{"formula": "W3GeSi5", "sg": "Fmm2, orthorhombic", "xc": "SevenNet-l3i5 (machine-learned potential)", "ΔHf [eV per atom]": -0.28}
{"formula": "zinc blende GaN", "sg": "F-43m, cubic", "case": "neutral interstitial H atom, gallium-rich, 32 atoms/cell", "xc": "RPBE+D3", "remark": "doubtful: it includes the strain energy of another functional's geometry", "ΔEf [eV]": 2.74}